First-principles data

Hf2TiGeO8 (P2) by WC (remark: doubtful: it includes the strain energy of another functional's geometry) → ΔE_mix vs. P2/c HfTiO4 and P2/c HfGeO4 -5.763 meV per atom